First-principles data

compound, symmetry, functional, formation enthalpy [eV atom⁻¹]
AgBiP2Se6, R-3, MS2, -0.17
Na2SrGeS4, R3c, PBE+D3, -1.27